Formula; Symmetry; System; Functional; Remark; Result
cubic C; Fd3̄m; carbon interstitial at the 90° Shockley partial, Burgers vector 1/6⟨112⟩, line along ⟨110⟩, glide plane (111), core structure: glide set, with the double-period reconstruction, one defect per 10.1 Å of line; r2SCAN meta-GGA; -; "distance of its best site from the core's centre (charge 0) 0.1 Å; excess Voronoi volume of its best site in the clean core (charge 0) 3.5 %"
cubic SiC; F4̄3m; Si vacancy at the C-core 90° Shockley partial, Burgers vector 1/6⟨112⟩, line along ⟨110⟩, glide plane (111), core structure: glide set, with the double-period reconstruction, one defect per 12.3 Å of line; r2SCAN meta-GGA; a neighbour fills the vacancy at the core or in the bulk; distance of its best site from the core's centre (charge +1) 0.5 Å
cubic GaAs; F4̄3m; As vacancy at the As core of the 60° perfect dislocation, Burgers vector 1/2⟨110⟩, line along ⟨110⟩, glide plane (111), core structure: glide set, with a 5/7 ring and a single period, one defect per 16.0 Å of line; r2SCAN meta-GGA; -; "distance of its best site from the core's centre (charge -1) 0.6 Å; excess Voronoi volume of its best site in the clean core (charge -1) 8.7 %"
cubic InP; F4̄3m; P vacancy at the P-core 90° Shockley partial, Burgers vector 1/6⟨112⟩, line along ⟨110⟩, glide plane (111), core structure: glide set, with the double-period reconstruction, one defect per 16.7 Å of line; r2SCAN meta-GGA; a neighbour fills the vacancy at the core or in the bulk; distance of its best site from the core's centre (charge -1) 0.6 Å